Computed values

Ag3Zr2F14 in C2/m was studied in PBE, where its theoretical minimum direct band gap equals 0.37 eV.
Li2ZrF6 in R-3 was studied in HSE06+D3, where its theoretical minimum direct band gap equals 8.90 eV, its crystallographic density D_x equals 3.37 g/cm3 and its E_compound − E_competing phases equals 125 meV atom⁻¹.
NaGeCl3 in R3c was studied in HSE06, where its theoretical minimum direct band gap equals 3.31 eV.
Within HSE06, Tl4SnSe3S in Cc is found to have a theoretical minimum direct band gap of 1.82 eV.
Within HSE06, CsCu3TiS4 in P-43m is found to have a theoretical minimum direct band gap of 3.31 eV.
tetragonal LiInO2 was studied in HSE06, where its theoretical minimum direct band gap equals 4.10 eV.
Within HSE06, Tl4SnS4 in P-42_1c is found to have a theoretical minimum direct band gap of 1.82 eV. Experiment gives Tl4SnS4 (P21/c) a band gap of 2.0 eV.
Within r2SCAN+D4, Ge2As2Te5 in P-3m1 is found to have a theoretical minimum direct band gap of 0.41 eV.
BaTaNbO6 in P312 was studied in PBE, where its theoretical minimum direct band gap equals 3.77 eV.
Within HSE06, Hg2IBr3 in Pmc2_1 is found to have a theoretical minimum direct band gap of 3.09 eV.
Within r2SCANh, CsTlO2 in R-3m is found to have a theoretical minimum direct band gap of 2.25 eV, a crystallographic density D_x of 8.48 g/cm3 and an E_compound − E_competing phases of 34 meV atom⁻¹.
Li2CdTiO4 in I-42m was studied in r2SCANh, where its theoretical minimum direct band gap equals 5.15 eV, its crystallographic density D_x equals 4.20 g/cm3 and its E_compound − E_competing phases equals 59 meV atom⁻¹.
Within r2SCAN+U+rVV10, MnNbI6 in Pnnm is found to have a theoretical minimum direct band gap of 0.24 eV.
Within HSE06, Ga4SeS5 in P1 is found to have a theoretical minimum direct band gap of 2.69 eV.
Cs2RbCl3 in Cmmm was studied in r2SCAN+rVV10, where its theoretical minimum direct band gap equals 5.92 eV.
Sr3La2I12 in P6/m was studied in HSE06, where its theoretical minimum direct band gap equals 3.55 eV.
NaYSe2 in P2/m was studied in HSE06, where its theoretical minimum direct band gap equals 2.18 eV.
Mg2ScCl7 in C2/m was studied in HSE06, where its theoretical minimum direct band gap equals 4.96 eV.
Within HSE06, Sr3CdBr8 in R-3m is found to have a theoretical minimum direct band gap of 3.77 eV.
BaCrO2F in Cmcm was studied in r2SCAN+rVV10, where its theoretical minimum direct band gap equals 2.43 eV.
Within r²SCAN, LaB3O6 in P2_1 is found to have a theoretical minimum direct band gap of 5.24 eV.
Li3CaSiN3 in C2/m was studied in HSE06, where its theoretical minimum direct band gap equals 4.48 eV.
Within HSEsol, BeGa2S4 in I-4 is found to have a theoretical minimum direct band gap of 3.75 eV, a crystallographic density D_x of 3.52 g/cm3 and an E_compound − E_competing phases of 6 meV atom⁻¹.
Within r2SCAN+U, Mg2Co3O8 in P-1 is found to have a theoretical minimum direct band gap of 1.54 eV.
Within r2SCAN+rVV10, Eu(OH)Cl in P6_3mc is found to have a theoretical minimum direct band gap of 0.67 eV.
Within r²SCAN, K3BaRhO5 in P1 is found to have a theoretical minimum direct band gap of 0.51 eV.
Within r2SCAN+rVV10, Cu2PtCl6 in P2_1/c is found to have a theoretical minimum direct band gap of 0.43 eV.
TlAlF4 in P4/mmm was studied in HSE06, where its theoretical minimum direct band gap equals 5.54 eV.
Al2PbAs2Se in R3m was studied in HSE06, where its theoretical minimum direct band gap equals 1.72 eV.
Within HSE06, AgBaN in P42/mmc is found to have a theoretical minimum direct band gap of 0.25 eV and a crystallographic density D_x of 6.44 g/cm3.
Within HSE06, BaAgCuO4 in Amm2 is found to have a theoretical minimum direct band gap of 2.80 eV.
Within HSE06, AgFe3Se5 in P1 is found to have a theoretical minimum direct band gap of 1.59 eV.